DFT results

According to r2SCAN+rVV10, CO adsorbed on bare Al(111) (coverage 0.91 per nm², intact) has a work function change upon adsorption of 0.05 eV.